DFT results

Formula; Symmetry; Functional; Shear modulus [GPa]; Young's modulus [GPa]
BaNd2Sc2O7; P42/mnm; r2SCAN+rVV10; 77; 197
Nb4PTe4; Pbam; r2SCAN meta-GGA; 12; 29
Ba4GeO; C2/c; r2SCAN meta-GGA; 6; 16
Ti2InN MAX phase; -; DFT (PBEsol); 92; 228
1T-NiTe2; -; r2SCAN+rVV10; 27; 69
Sc-Zr-Pt compound ScZrPt; Pnma; r2SCAN meta-GGA; 40.4; 108
lanthanum scandium telluride LaSc2Te4; Pnma; r2SCAN+rVV10; 29; 74
strontium platinum aluminum arsenide Sr2Pt7AlAs3; I-4m2; DFT (PBEsol); 43; 116